| compound | case | method | shortest bond from adsorbate Hf to surface Cu [Å] | shortest bond from adsorbate Cl to surface Cu [Å] | largest change in Hf-Cl bond length on adsorption [Å] |
|---|---|---|---|---|---|
| Cu(110) with adsorbed HfCl4 and no other surface species or termination layer | coverage 0.93 per nm², intact | r2SCAN+rVV10 | 2.72 | 2.33 | 0.171 |